Calculated properties

Task: estimate the HSE06 result for SbAsN<sub>2</sub>O<sub>2</sub> (space group P1) (remark: doubtful: it includes the strain energy of another functional's geometry).
Answer: SbNO–AsNO mixing energy (Cc endmembers as reference) -9.011 meV per atom